Computed values

When FeCo9Pd2 (P3m1) is calculated with PET-OMat-S (machine-learned potential), the formation energy is 0.05 eV/atom.

When ScTiIr2 (P4/mmm) is calculated with HSE06 (remark: doubtful: it includes the strain energy of another functional's geometry), the formation energy is -1.15 eV/atom.

When Ca2VInAl2S8 (P-42m) is calculated with PBEsol, the formation energy is -1.22 eV/atom.

We ran BEEF-vdW on FeMn3Ni3 (R3m) (remark: doubtful: it includes the strain energy of another functional's geometry) and found that its formation energy is 0.10 eV/atom.

When C2HgN2Te2 (C2/m) is calculated with r2SCAN+D4, the formation energy is 0.44 eV/atom.

We ran PET-OMat-S (machine-learned potential) on Pd9NiCu2 (P4/mmm) and found that its formation energy is -0.04 eV/atom.

We ran PBEsol on Sc5C (R-3m) and found that its formation energy is -0.21 eV/atom.

We ran LAK on Na2RbAsF6 (Fm-3m) and found that its formation energy is -2.42 eV/atom.

When Y2Hf2Ni3 (R-3m) is calculated with SevenNet-0 (machine-learned potential), the formation energy is -0.32 eV/atom.

When SrCaSn2O6 (P4/mmm) is calculated with r2SCAN, the formation energy is -2.42 eV/atom.

When ZrTiSe2Te2 (P-3m1) is calculated with r2SCAN+rVV10, the formation energy is -1.13 eV/atom.

When Sr2ZnO3 (P-3m1) is calculated with r2SCAN, the formation energy is -2.34 eV/atom.

When LiGe2P3 (Imm2) is calculated with MS2 (remark: doubtful: it includes the strain energy of another functional's geometry), the formation energy is -0.21 eV/atom.

We ran PET-OMat-S (machine-learned potential) on MoCu5 (Cmmm) and found that its formation energy is 0.25 eV/atom.

We ran LDA on Cr4Mn2CAs (P-3m1) (remark: doubtful: it includes the strain energy of another functional's geometry) and found that its formation energy is 0.15 eV/atom.

When P2Se5 (C2/m) is calculated with LDA (remark: doubtful: it includes the strain energy of another functional's geometry), the formation energy is 0.00 eV/atom.